Calculated properties

## VTi2SiC4 (space group P3m1, #156), under uniaxial strain of -1.5% in the [11-20] direction, other dimensions fixed
r2SCAN+rVV10 results
density of states within about 0.2 eV of the Fermi level: 0.314 states/eV per atom

## W2Cu (space group Fmmm, #69), at the lattice parameters of W2Ag
SCAN results
density of states within about 0.2 eV of the Fermi level: 0.682 states/eV per atom
mean Fermi velocity: 4.825 10⁵ m/s